Computed values

Compound; Case; Functional; Zero-point energy [eV]
gaseous GeCl2(NMe2)2; name: dichlorobis(dimethylamino)germane; ωB97X-D3(BJ); 4.606
gaseous Ga(NCO)3⁺; doublet, cation of: tris(isocyanato)gallium; ωB97X-D3(BJ); 1.064